| Compound | Space group | Case | Method | Net magnetic moment [μB/atom] |
|---|---|---|---|---|
| ZnCr2O4 (zinc chromite) | I41/amd | +2.25% biaxial strain in the (001) plane | TASK | 0.00 |